{"formula": "InP", "sg": "F-43m", "case": "in tension along [100], other stresses relaxed", "xc": "DFT-r2SCAN", "distance between the In-P neighbours that the load stretches most (at 12.5% tensile strain) [Å]": 2.609, "distance between the In-P neighbours that the load stretches most (at 15% tensile strain) [Å]": 2.624, "distance between the In-P neighbours that the load stretches most (at 17.5% tensile strain) [Å]": 2.640, "distance between the In-P neighbours that the load stretches most (at 20% tensile strain) [Å]": 2.658, "distance between the In-P neighbours that the load stretches most (at 22.5% tensile strain) [Å]": 2.678, "distance between the In-P neighbours that the load stretches most (at 25% tensile strain) [Å]": 2.698}